{"compound": "SnSSe", "space_group": "#8", "system": "2D form, 1 layer", "method": "vdW-DF", "remark": "doubtful", "ionization energy [eV]": 6.18}